Simulation summary

* Ca2ZnAsN in P21/m: r2SCAN convex hull distance ΔE_hull 0.0 meV atom⁻¹, cohesive energy Ec 3.71 eV atom⁻¹, calculated density 3.98 g/cc